{"compound": "ordered Ga₀.₂₅Al₀.₇₅P", "space_group": "P4̄3m", "system": "point defect Pd_Al, chemically ordered alloy", "method": "DFT (r2SCAN)", "remark": "this charge state isn't settled", "Bader charge of the Pd atom (defect charge +1) [e]": 0.01, "Bader charge of the Pd atom (defect charge 0) [e]": 0.04, "Bader charge of the Pd atom (defect charge -1) [e]": -0.02}
{"compound": "ordered Mg₀.₅Zn₀.₅O", "space_group": "Pmc2₁", "system": "point defect Pd_Zn, chemically ordered alloy", "method": "DFT (r2SCAN)", "Bader charge of the Pd atom (defect charge +2) [e]": 1.33, "Bader charge of the Pd atom (defect charge +1) [e]": 1.12, "Bader charge of the Pd atom (defect charge 0) [e]": 0.86, "Bader charge of the Pd atom (defect charge -1) [e]": 0.39}
{"compound": "Pd atom adsorbed on the surface of a freestanding 1T-ZrSe₂ monolayer", "method": "hybrid DFT (HSE06)", "remark": "such sites, shapes and spins missed their lab check", "Bader charge of the Pd atom (charge +1) [e]": 0.17, "net spin moment (charge 0) [μB]": 0.0, "distance from the Pd atom to its nearest neighbour, Se (charge 0) [Å]": 2.45, "height of the Pd atom above the sheet's outer atomic plane (charge 0) [Å]": 0.54, "Bader charge of the Pd atom (charge 0) [e]": -0.18}
{"compound": "ordered In₀.₅Al₀.₅P", "space_group": "P4̄m2", "system": "point defect Pd_Al", "method": "DFT (r2SCAN)", "remark": "this charge state isn't settled", "Bader charge of the Pd atom (defect charge +1) [e]": 0.04, "Bader charge of the Pd atom (defect charge 0) [e]": 0.03, "Bader charge of the Pd atom (defect charge -1) [e]": -0.03}